Computed values

Q: What does RPBE give for Fe$_3$Co(112) surface in No. 123?
A: The γ$_{surf}$ is 2.34 J m⁻².

Task: estimate the DFT (r2SCAN) result for Y4C5 in Pmc21.
Answer: modulus of elasticity in shear 61 GPa and Young's modulus 154 GPa

Task: estimate the DFT (r2SCAN) result for NaAu$_4$In$_2$ in No. 139.
Answer: formation enthalpy -0.27 eV/atom

Q: What does the study of doping limits (r2SCAN, against HSE06's band edges) give for ZnIn$_2$GeN$_4$ in No. 31?
A: The p-type Fermi-level pinning energy above the valence-band maximum is 1.39 eV and the E$_C$ − E$_F$ at the n-type doping limit is -1.21 eV.

Q: What does DFT (r2SCAN) give for Ni$_{47}$RhGe$_{16}$ in No. 139?
A: The density is 9.41 g/cm³, the formation energy with respect to competing phases is 6 meV per atom, the atomization energy per atom is 4.71 eV/atom and the DOS at E$_F$ is 0.49 per eV per atom.

Q: What does DFT (r2SCAN) give for Mg$_3$Se$_2$S in No. 36?
A: The E$_{ST}$(h⁺) is 0.34 eV and the self-trapped hole (STH) level above E$_v$ is 1.69 eV.

Q: What does DFT (r2SCAN) give for Ta$_3$Pd$_2$ in No. 139?
A: The formation enthalpy is -0.31 eV/atom.

Q: What does r2SCAN+rVV10 give for ZrGeTe$_3$ in No. 148?
A: The average volume per atom is 30.3 Å^3/atom.

Task: estimate the r2SCAN+rVV10 result for La2ZnAs4 in I-4m2.
Answer: formation enthalpy -1.09 eV/atom

Task: estimate the DFT (r2SCAN) result for Gd$_7$Sc$_8$VO$_{16}$ in No. 166 (remark: the magnetic order is undecided).
Answer: site magnetic moment (max.) 6.87 μ_B, magnetisation μ$_{0M}$ 0.09 T, absolute value of the spin polarization at E$_F$ 42 % and FM stabilisation energy against the most favourable competing order -12 meV per magnetic atom

Q: What does DFT (r2SCAN) give for La$_2$C in No. 166?
A: The formation enthalpy is -0.22 eV/atom.

Q: What does r2SCAN+rVV10 give for a (001)-oriented surface of InNbTeO$_5$(TeO$_3$) in No. 29?
A: The γ$_{surf}$ is 1.03 J m⁻².

Task: estimate the DFT (r2SCAN) result for Zr$_3$SiO$_8$ in No. 121.
Answer: elongation of the equilibrium crystal shape 1, flatness of the Wulff polyhedron 1.09, dominant facet family's share of the equilibrium crystal shape (ECS) area 29 %, area-averaged γ of the equilibrium crystal shape (ECS) 1.523 J m⁻², formation energy of a 5 nm nanoparticle -3.407 eV/atom and Wulff crystal sphericity 0.96

Q: What does DFT (r2SCAN) give for a beryllium interstitial in CsCl-type RhZn?
A: The Be binding energy (one added atom) is -1.21 eV, the volume change on inserting one Be atom is 11.7 Å^3 and the Δμ$_{tot}$ of the cell upon incorporation of a single Be atom is 0.00 μ_B.

Q: What does r2SCAN+rVV10 give for Ca$_2$MgCu$_2$ in No. 15?
A: The compression modulus is 43 GPa.

Task: estimate the G0W0 with spin-orbit coupling result for AlTaO$_4$ in No. 12.
Answer: theoretical bandgap 6.75 eV